underdense amorphous InGaZnO4 of density 5.24 g/cm³, Ga atom (neighbours O at 1.83, 1.84 and 1.89 Å; H at 1.59 Å; nearest metal Zn at 3.09 Å; 1.59 Å from the defect) at an O vacancy holding one H (charge -1; as H on metal; the missing O was bonded to 2 In, 1 Ga and 1 Zn; nearest metals Zn at 1.8 Å, Ga at 1.9 Å, In at 2.0 Å, In at 2.6 Å and In at 3.8 Å) by DFT (r2SCAN) (remark: such values missed their lab check; a learned potential made the glass; it may ionize in a larger cell; metals trap two of the electrons, and in HSE06 such forms are almost never as stable as charge +1) => ⁷¹Ga C_Q -15.8 MHz, EFG asymmetry parameter η 0.89